{"formula": "Re(0001) bearing 3.8 terrace F per nm²", "case": "etch step *ReF5 + *F → ReF6(g) (the Re is an adatom, and takes F from the terrace), 1.05 nm² cell", "xc": "r²SCAN+rVV10", "Re-F separation at the saddle point (bond formed in the reaction) [Å]": 2.36, "Re-F interatomic distance at the saddle point, shorter of two bonds the reaction breaks [Å]": 2.10, "r‡(Re-F), longer of two cleaved bonds [Å]": 3.46, "lower bound on the magnitude of the transition-state imaginary frequency [cm^-1]": 130}